According to DFT-PBEsol, Bi2In6PSb3 [#8] has a volume of 34.0 Å³ per atom.
At the r2SCAN+D3(BJ) level, tetragonal CHN [#107] (at p = 4 GPa) shows a volume of 9.9 Å³ per atom.
At the DFT-r2SCAN level, BaNiPb3 [I4mm] shows a volume of 28.2 Å³ per atom.
At the DFT-HSE06 level, Mg4O8PbSi [#156] shows a volume of 11.5 Å³ per atom.
At the PET-OMat-S (machine-learned potential) level, CdS3Sn3Te [#160] shows a volume of 33.2 Å³ per atom.
At the DFT-r2SCAN level, C4Nb6TaV [#156] shows a volume of 13.7 Å³ per atom.
According to DFT-r2SCAN, Cr2InC [P63/mmc] (remark: doubtful: the run may have ended in a false, metastable or unconverged electronic or spin state) has a volume of 13.0 Å³ per atom.
At the rVV10 level, C8H21NO4Se [#2] shows a volume of 8.3 Å³ per atom.
According to PET-OMat-S (machine-learned potential), MnNaSb2 [#129] has a volume of 25.9 Å³ per atom.
According to r2SCAN+D3(BJ), Hf3SSeTe4 [P3m1] (at 4 GPa) has a volume of 25.5 Å³ per atom.
At the DFT-r2SCAN level, Ag2F14Hf2Zn [#12] (at p = 7.5 GPa) shows a volume of 12.3 Å³ per atom.
At the DFT-HSE06 level, Nb5Ta4 [#139] shows a volume of 17.9 Å³ per atom.